Relaxed structures from a DFT study of MeOH adsorbed on fluorinated α-Al2O3(1-102), with 8.2 terminal F and 8.2 bridging F per nm²

They can include metastable forms and reference structures, such as a clean host or a free molecule. Learned potentials proposed many of the starting structures, and made any amorphous part.

A slab (Al60CF40H4O71), relaxed in r2SCAN+rVV10 with the first 60 atoms held:
176
Lattice="10.7983 0 0 0.6738 11.2722 0 0 0 29" pbc="T T F"
F 8.85 0.266 5
F 0.411 1.904 5.001
F 4.666 2.52 5.001
F 7.024 4.159 5.001
F 0.482 4.775 5.001
F 2.84 6.413 5.001
F 7.095 7.029 5
F 9.453 8.667 5.001
F 2.911 9.284 5.001
F 5.269 10.922 5.001
F 1.98 0.335 6.452
F 6.678 0.714 6.452
F 8.594 2.59 6.452
F 2.493 2.968 6.452
F 4.409 4.844 6.452
F 9.107 5.222 6.452
F 11.023 7.099 6.452
F 4.922 7.477 6.452
F 6.838 9.353 6.452
F 0.738 9.731 6.452
Al 8.525 0.551 6.565
Al 0.829 1.789 6.566
Al 4.34 2.805 6.566
Al 7.442 4.043 6.566
Al 10.954 5.06 6.566
Al 3.258 6.297 6.566
Al 6.769 7.314 6.565
Al 9.871 8.552 6.565
Al 2.585 9.569 6.565
Al 5.686 10.806 6.566
O 10.213 0.896 7.395
O 4.372 1.134 7.395
O 6.029 3.15 7.395
O 10.986 3.389 7.395
O 1.844 5.405 7.395
O 6.801 5.643 7.395
O 8.458 7.659 7.395
O 2.617 7.898 7.395
O 4.273 9.914 7.395
O 9.231 10.152 7.395
Al 2.865 0.33 8.176
Al 6.187 1.45 8.176
Al 9.479 2.585 8.176
Al 2.002 3.704 8.176
Al 5.295 4.839 8.176
Al 8.616 5.959 8.176
Al 1.11 7.094 8.176
Al 4.431 8.213 8.176
Al 7.724 9.348 8.176
Al 11.045 10.468 8.176
O 8.004 1.367 8.489
O 1.796 1.802 8.488
O 3.819 3.622 8.489
O 8.411 4.057 8.489
O 10.433 5.876 8.489
O 4.226 6.311 8.489
O 6.248 8.13 8.489
O 10.84 8.565 8.489
O 2.063 10.385 8.489
O 6.655 10.82 8.489
O 5.484 1.725 9.848
O 10.101 2.162 9.848
O 7.918 6.237 9.85
O 10.35 10.743 9.848
O 1.312 3.977 9.856
O 5.905 4.417 9.851
O 1.726 6.659 9.853
O 3.737 8.492 9.853
O 8.338 8.918 9.85
O 4.147 11.178 9.853
Al 8.588 0.926 10.197
Al 1.109 2.052 10.193
Al 4.41 3.181 10.191
Al 7.722 4.3 10.186
Al 11.019 5.433 10.189
Al 3.54 6.556 10.193
Al 6.835 7.697 10.19
Al 10.155 8.816 10.194
Al 2.645 9.955 10.193
Al 5.963 11.076 10.192
O 7.091 0.088 10.905
O 1.232 0.355 10.921
O 2.917 2.355 10.932
O 7.83 2.594 10.863
O 9.528 4.607 10.905
O 3.664 4.854 10.928
O 5.343 6.858 10.915
O 10.276 7.105 10.922
O 1.159 9.102 10.889
O 6.089 9.367 10.913
Al 6.378 1.758 11.639
Al 9.636 2.882 11.616
Al 2.169 4.003 11.646
Al 5.479 5.153 11.628
Al 8.771 6.268 11.624
Al 1.285 7.414 11.625
Al 4.594 8.542 11.62
Al 7.903 9.667 11.629
Al 11.197 10.798 11.636
Al 3.031 0.65 11.652
O 4.846 0.54 11.979
O 9.436 0.967 11.968
O 0.665 2.813 12.004
O 5.285 3.223 11.974
O 7.284 5.051 11.983
O 1.09 5.471 11.978
O 3.099 7.304 11.98
O 7.694 7.729 11.974
O 9.706 9.547 11.976
O 3.511 9.995 11.981
O 8.906 3.139 13.225
O 6.94 1.315 13.333
O 0.599 7.636 13.349
O 5.188 8.096 13.325
O 7.213 9.906 13.338
O 1.016 10.268 13.269
O 2.346 0.92 13.367
O 2.78 3.623 13.369
O 4.804 5.394 13.357
O 9.36 5.844 13.352
Al 5.487 0.12 13.641
Al 4.623 3.486 13.636
Al 7.944 4.545 13.639
Al 0.375 5.756 13.612
Al 3.746 6.886 13.638
Al 6.998 8.022 13.635
Al 2.78 10.273 13.645
Al 8.825 1.363 13.746
Al 1.121 2.339 13.714
Al 10.347 9.164 13.657
O 10.578 1.42 14.371
O 4.735 1.822 14.437
O 2.252 6.092 14.431
O 7.172 6.315 14.441
O 8.82 8.329 14.428
O 2.996 8.573 14.443
O 4.633 10.592 14.427
O 6.414 3.824 14.468
O 0.552 4.134 14.515
O 9.611 10.792 14.484
Al 2.326 4.384 15.057
Al 3.293 0.928 15.184
Al 5.774 5.425 15.244
Al 8.837 6.664 15.163
Al 1.589 7.692 15.209
Al 4.672 8.942 15.246
Al 8.184 9.943 15.242
Al 6.439 2.128 15.284
F 6.312 0.076 15.383
F 8.176 1.883 15.396
F 2.156 2.401 15.372
F 10.7 6.473 15.384
F 4.617 6.867 15.372
F 6.498 8.731 15.368
F 11.227 9.073 15.38
F 2.287 10.978 15.369
Al 11.229 11.238 15.377
F 4.076 4.272 15.453
F 8.952 4.723 15.515
Al 10.598 4.186 16.294
F 1.595 4.559 16.65
F 3.632 0.803 16.779
F 6.002 2.448 16.828
F 10.466 2.643 16.809
F 6.202 5.353 16.824
F 8.613 6.951 16.801
F 1.897 7.396 16.801
F 4.324 9.136 16.829
F 8.504 9.751 16.833
F 10.99 11.218 16.986
H 9.461 5.926 17.616
O 10.114 5.189 17.744
H 0.873 6.137 18.762
C 10.921 5.372 18.949
H 0.581 4.412 19.168
H 10.245 5.657 19.75

A slab (Al60CF40H4O71), relaxed in r2SCAN+rVV10 with the first 60 atoms held:
176
Lattice="10.7983 0 0 0.6738 11.2722 0 0 0 29" pbc="T T F"
F 8.85 0.266 5
F 0.411 1.904 5.001
F 4.666 2.52 5.001
F 7.024 4.159 5.001
F 0.482 4.775 5.001
F 2.84 6.413 5.001
F 7.095 7.029 5
F 9.453 8.667 5.001
F 2.911 9.284 5.001
F 5.269 10.922 5.001
F 1.98 0.335 6.452
F 6.678 0.714 6.452
F 8.594 2.59 6.452
F 2.493 2.968 6.452
F 4.409 4.844 6.452
F 9.107 5.222 6.452
F 11.023 7.099 6.452
F 4.922 7.477 6.452
F 6.838 9.353 6.452
F 0.738 9.731 6.452
Al 8.525 0.551 6.565
Al 0.829 1.789 6.566
Al 4.34 2.805 6.566
Al 7.442 4.043 6.566
Al 10.954 5.06 6.566
Al 3.258 6.297 6.566
Al 6.769 7.314 6.565
Al 9.871 8.552 6.565
Al 2.585 9.569 6.565
Al 5.686 10.806 6.566
O 10.213 0.896 7.395
O 4.372 1.134 7.395
O 6.029 3.15 7.395
O 10.986 3.389 7.395
O 1.844 5.405 7.395
O 6.801 5.643 7.395
O 8.458 7.659 7.395
O 2.617 7.898 7.395
O 4.273 9.914 7.395
O 9.231 10.152 7.395
Al 2.865 0.33 8.176
Al 6.187 1.45 8.176
Al 9.479 2.585 8.176
Al 2.002 3.704 8.176
Al 5.295 4.839 8.176
Al 8.616 5.959 8.176
Al 1.11 7.094 8.176
Al 4.431 8.213 8.176
Al 7.724 9.348 8.176
Al 11.045 10.468 8.176
O 8.004 1.367 8.489
O 1.796 1.802 8.488
O 3.819 3.622 8.489
O 8.411 4.057 8.489
O 10.433 5.876 8.489
O 4.226 6.311 8.489
O 6.248 8.13 8.489
O 10.84 8.565 8.489
O 2.063 10.385 8.489
O 6.655 10.82 8.489
O 5.491 1.736 9.845
O 10.1 2.161 9.85
O 8.337 8.911 9.849
O 10.351 10.745 9.85
O 4.151 11.171 9.847
O 1.314 3.983 9.854
O 5.905 4.413 9.855
O 7.921 6.232 9.854
O 1.722 6.665 9.853
O 3.733 8.487 9.851
Al 8.59 0.926 10.187
Al 1.118 2.048 10.192
Al 4.406 3.184 10.193
Al 7.721 4.301 10.188
Al 11.023 5.435 10.192
Al 3.539 6.562 10.192
Al 6.833 7.696 10.194
Al 10.147 8.822 10.192
Al 2.646 9.951 10.193
Al 5.965 11.064 10.197
O 7.102 0.078 10.859
O 1.226 0.341 10.892
O 2.921 2.352 10.921
O 7.853 2.605 10.902
O 9.531 4.607 10.927
O 3.664 4.859 10.929
O 5.34 6.854 10.924
O 10.274 7.112 10.922
O 1.153 9.111 10.915
O 6.086 9.353 10.907
Al 3.057 0.633 11.635
Al 6.351 1.746 11.609
Al 9.661 2.884 11.624
Al 2.179 4.017 11.649
Al 5.456 5.141 11.643
Al 8.778 6.282 11.626
Al 1.276 7.412 11.628
Al 4.595 8.537 11.632
Al 7.885 9.682 11.636
Al 11.212 10.796 11.633
O 4.858 0.523 11.963
O 9.457 0.979 11.982
O 0.677 2.798 11.979
O 5.287 3.231 11.996
O 7.279 5.049 11.979
O 1.085 5.48 11.982
O 3.087 7.301 11.976
O 7.695 7.731 11.979
O 9.702 9.565 11.977
O 3.504 9.974 11.979
O 6.962 1.282 13.217
O 2.285 0.858 13.275
O 8.986 3.156 13.344
O 0.589 7.66 13.348
O 7.192 9.913 13.327
O 0.983 10.338 13.339
O 2.778 3.595 13.366
O 4.802 5.427 13.366
O 9.363 5.843 13.365
O 5.163 8.093 13.351
Al 8.666 1.256 13.644
Al 1.313 2.321 13.632
Al 7.903 4.608 13.615
Al 0.396 5.763 13.647
Al 3.688 6.902 13.642
Al 6.983 8.062 13.633
Al 10.322 9.149 13.642
Al 5.521 0.244 13.739
Al 4.647 3.358 13.709
Al 2.818 10.293 13.661
O 10.579 1.571 14.439
O 4.599 1.731 14.36
O 0.555 4.068 14.419
O 2.208 6.08 14.436
O 7.163 6.355 14.422
O 8.825 8.357 14.435
O 6.454 3.856 14.507
O 2.973 8.557 14.456
O 4.593 10.585 14.482
O 9.575 10.856 14.455
Al 5.7 5.476 15.061
Al 9.962 3.146 15.157
Al 2.276 4.376 15.177
Al 8.855 6.707 15.195
Al 11.26 11.176 15.247
Al 1.553 7.684 15.256
Al 4.664 8.947 15.265
Al 8.155 9.959 15.258
Al 3.39 0.907 15.356
F 2.158 2.327 15.366
F 4.126 4.24 15.377
F 8.742 4.577 15.403
F 10.683 6.496 15.383
F 4.616 6.84 15.442
F 6.499 8.712 15.377
F 11.195 9.138 15.389
F 2.273 10.987 15.38
F 6.986 11.262 15.387
F 8.279 2.151 15.463
Al 6.935 3.27 16.286
F 6.285 4.956 16.645
F 10.227 0.261 16.811
F 5.724 2.283 16.768
F 10.323 3.174 16.793
F 1.968 4.617 16.768
F 8.479 6.783 16.79
F 1.917 7.542 16.839
F 8.624 9.741 16.815
F 4.367 9.103 16.861
F 3.529 0.725 16.968
H 8.971 3.377 17.623
O 8.003 3.246 17.788
H 8.36 1.226 18.252
C 7.891 2.095 18.71
H 6.833 1.932 18.878
H 8.399 2.38 19.626
